Simulation summary

## monoclinic Y₃PtSi₃ (C2/m)
r2SCAN results
DOS at E_F with SOC: 0.53 per eV per atom
spin-orbit-corrected cohesive energy E_coh: 5.53 eV atom⁻¹

## Ca2Ir2In3Ge (Cm)
r2SCAN results
elastic modulus c44: 61.7 GPa
elastic modulus c55: 37.6 GPa
elastic modulus c66: 31.7 GPa
elastic modulus c15: -2.6 GPa
elastic modulus c25: 3.7 GPa
elastic modulus c35: -1.7 GPa

## monoclinic Ag₃PdSc₃O₈ (C2/m)
r2SCAN results
elastic modulus c11: 198 GPa
elastic modulus c12: 62.1 GPa
elastic modulus c13: 66.9 GPa
elastic modulus c22: 205 GPa
elastic modulus c23: 67.5 GPa
elastic modulus c33: 255 GPa

## triclinic PdNF (P1̄)
r2SCAN+rVV10 results
reflectivity (450 nm): 28 %
reflectivity (550 nm): 20 %
reflectivity (633 nm): 24 %
reflectivity (650 nm): 25 %